DFT results

Calculations on the O interstitial in 2H-MoS₂ with r2SCAN+rVV10 yield a distance from the O atom to its nearest neighbour, S (charge 0) of 1.48 Å.